Simulation summary

At the r2SCAN+rVV10 level, Ca2WO5 [Pnma] shows a density of 5.74 g/cm3, a decomposition energy (negative if stable) of 59 meV atom⁻¹ and an atomization energy per atom of 6.36 eV/atom.

According to DFT-r2SCAN, CaNiAl4 [Cmcm] has a density of 3.29 g/cm3, a decomposition energy (negative if stable) of 25 meV atom⁻¹, an atomization energy per atom of 3.95 eV/atom and a N(EF) of 0.30 per eV per atom.

At the DFT-r2SCAN level, Nb2AlB6 [P6/mmm] shows a density of 5.73 g/cm3, a decomposition energy (negative if stable) of 64 meV atom⁻¹, an atomization energy per atom of 6.45 eV/atom and a N(EF) of 0.23 per eV per atom.

At the DFT-r2SCAN level, TaMnB3 [Cmcm] shows a density of 10.01 g/cm3, a decomposition energy (negative if stable) of 16 meV atom⁻¹, an atomization energy per atom of 6.58 eV/atom and a N(EF) of 0.26 per eV per atom.